Compound & Symmetry & Functional & Remark & Result \\
\hline
HfMoGe4 & C2/m & DFT-r2SCAN & - & average of the 10 shortest interatomic distances from the Hf site 2.843 Å \\
Ba2SeH2 & I4/mmm & DFT-HSE06 & doubtful & direction-averaged hole mass mh (harmonic mean) 2.892 mₑ \\
AuSrBa & P2/m, #10 & DFT-r2SCAN & - & cell volume per atom 46.5 Å^3/atom \\
Al3InAsSb3 & Pm, #6 & PET-MAD-S 1.6 (machine-learned potential) & - & cell volume per atom 29.1 Å^3/atom \\